At the HSE06 hybrid DFT level, the IrRh2 (001) surface (space group I4_1/amd, No. 141) (17.1 Å thick film) shows a calculated band-gap energy of 0.00 eV.
At the r2SCAN meta-GGA level, a neutral H interstitial in Fe8Al (space group I4/mmm) (27-atom cell) shows an electronic density of states near the Fermi level (within about 0.4 eV) of 0.657 states/eV per atom, a spin polarization around the Fermi energy of -47.45 %, a total spin magnetic moment of the cell of 60.91 Bohr magnetons and a largest atomic spin magnetic moment of 2.766 Bohr magnetons.
At the HSE06 hybrid DFT level, PdGeS3 (space group C2/m, No. 12) shows a calculated width of the largest electronic gap close to EF of 2.223 eV and a calculated highest occupied to lowest unoccupied eigenvalue gap of 2.223 eV.
According to DFT (PBEsol), Pd substituting for Ni in LaNiP (space group P63/mmc) (1 in 12) has a ΔE_sub of -0.28 eV.
According to PET-OMat-S (machine-learned potential), the point defect Pd_Ca⁰ (16-fold site) in Ca3Pd7Ag2 (space group C2/m, No. 12) (36-atom supercell, referenced to the pure elements) has an E_f of 2.36 eV.
According to r²SCAN+D3(BJ), a sheet of As4S3Te3 (remark: doubtful) has an EA of 5.02 eV.
At the HSE06 hybrid DFT level, Rb3BiS4 (space group I-43m, No. 217) shows a lattice parameter a of 8.172 angstrom, a density of 3.612 g cm⁻³, a mean nearest-neighbour (NN) spacing of 2.782 angstrom and an average distance from Bi to its 4 nearest neighbors of 2.449 angstrom.
At the MACE-MPA-0 (machine-learned potential) level, the point defect Bi_La⁰ (next to 2 Bi, 8 La and 2 Sn) in La6SnBi (space group P4/mmm, No. 123) (32-atom supercell, referenced to the pure elements) shows an E_f of -0.66 eV.
According to DFT (PBEsol), the Ba2La4Sb3O2 (101) surface (space group I4/mmm, No. 139) (4.8 Å thick film) has a specific surface energy of 0.72 J m-2.
At the rVV10 level, ordered SnS0.25Se1.75 (space group Cm, No. 8) shows a V/N of 26.6 Å³ per atom.
At the DFT (PBEsol) level, NaMnSi2O6 (space group C2/c, No. 15) shows a largest atomic spin magnetic moment of 3.317 Bohr magnetons.
According to BEEF-vdW, Zr3TaS8 (space group R-3m) (remark: doubtful: it includes the strain energy of another functional's geometry) has a formation energy of -1.45 eV atom⁻¹.